Sr₂VSb₃O₁₂ (space group P2, #3) | a learned potential, on a structure that the potential relaxed and DFT didn't | volume of the MLFF-optimized structure without DFT optimization: 13.83 Å³ per atom | MLIP formation energy (MLIP-relaxed structure, no DFT relaxation): -2.265 eV per atom | machine-learned force field energy above the hull of competing phases (MLFF-optimised geometry, not optimised by DFT): 58 meV/atom
NiFeAsO5 (space group P-4m2) | a learned potential, on a structure that the potential relaxed and DFT didn't | volume of the MLFF-optimized structure without DFT optimization: 11.73 Å³ per atom | MLIP formation energy (MLIP-relaxed structure, no DFT relaxation): -1.484 eV per atom | machine-learned force field energy above the hull of competing phases (MLFF-optimised geometry, not optimised by DFT): 72 meV/atom
Mg₅N₂TeI₂ (space group I4/mmm, #139) | a learned potential, on a structure that the potential relaxed and DFT didn't | volume of the MLFF-optimized structure without DFT optimization: 21.15 Å³ per atom | MLIP formation energy (MLIP-relaxed structure, no DFT relaxation): -0.958 eV per atom | machine-learned force field energy above the hull of competing phases (MLFF-optimised geometry, not optimised by DFT): 88 meV/atom
BeB2C2 (space group Pnma) | a learned potential, on a structure that the potential relaxed and DFT didn't | volume of the MLFF-optimized structure without DFT optimization: 7.62 Å³ per atom | MLIP formation energy (MLIP-relaxed structure, no DFT relaxation): -0.114 eV per atom | machine-learned force field energy above the hull of competing phases (MLFF-optimised geometry, not optimised by DFT): 63 meV/atom
SmMg4Cd5 (space group P4/m) | a learned potential, on a structure that the potential relaxed and DFT didn't | volume of the MLFF-optimized structure without DFT optimization: 21.82 Å³ per atom | MLIP formation energy (MLIP-relaxed structure, no DFT relaxation): -0.139 eV per atom | machine-learned force field energy above the hull of competing phases (MLFF-optimised geometry, not optimised by DFT): 42 meV/atom
CsNaZrF6 (space group F-43m) | a learned potential, on a structure that the potential relaxed and DFT didn't | volume of the MLFF-optimized structure without DFT optimization: 18.45 Å³ per atom | MLIP formation energy (MLIP-relaxed structure, no DFT relaxation): -3.607 eV per atom | machine-learned force field energy above the hull of competing phases (MLFF-optimised geometry, not optimised by DFT): 34 meV/atom
V₂Mo₃O₁₄ (space group P1̄, #2) | a learned potential, on a structure that the potential relaxed and DFT didn't | volume of the MLFF-optimized structure without DFT optimization: 13.09 Å³ per atom | MLIP formation energy (MLIP-relaxed structure, no DFT relaxation): -2.030 eV per atom | machine-learned force field energy above the hull of competing phases (MLFF-optimised geometry, not optimised by DFT): 61 meV/atom
BaMn₂OS₂ (space group P4/mmm, #123) | a learned potential, on a structure that the potential relaxed and DFT didn't | volume of the MLFF-optimized structure without DFT optimization: 19.10 Å³ per atom | MLIP formation energy (MLIP-relaxed structure, no DFT relaxation): -1.814 eV per atom | machine-learned force field energy above the hull of competing phases (MLFF-optimised geometry, not optimised by DFT): 76 meV/atom
Be₁₈Al₂C₉N₂ (space group Imm2, #44) | a learned potential, on a structure that the potential relaxed and DFT didn't | volume of the MLFF-optimized structure without DFT optimization: 7.20 Å³ per atom | MLIP formation energy (MLIP-relaxed structure, no DFT relaxation): -0.466 eV per atom | machine-learned force field energy above the hull of competing phases (MLFF-optimised geometry, not optimised by DFT): 48 meV/atom
CoFeAsO5 (space group C2/c) | a learned potential, on a structure that the potential relaxed and DFT didn't | volume of the MLFF-optimized structure without DFT optimization: 11.65 Å³ per atom | MLIP formation energy (MLIP-relaxed structure, no DFT relaxation): -1.550 eV per atom | machine-learned force field energy above the hull of competing phases (MLFF-optimised geometry, not optimised by DFT): 23 meV/atom
Pt₃In₄ (space group C2/m, #12) | a learned potential, on a structure that the potential relaxed and DFT didn't | volume of the MLFF-optimized structure without DFT optimization: 20.14 Å³ per atom | MLIP formation energy (MLIP-relaxed structure, no DFT relaxation): -0.446 eV per atom | machine-learned force field energy above the hull of competing phases (MLFF-optimised geometry, not optimised by DFT): 94 meV/atom
Ni₃Pd₇CuSn (space group P4mm, #99) | a learned potential, on a structure that the potential relaxed and DFT didn't | volume of the MLFF-optimized structure without DFT optimization: 13.79 Å³ per atom | MLIP formation energy (MLIP-relaxed structure, no DFT relaxation): -0.208 eV per atom | machine-learned force field energy above the hull of competing phases (MLFF-optimised geometry, not optimised by DFT): 31 meV/atom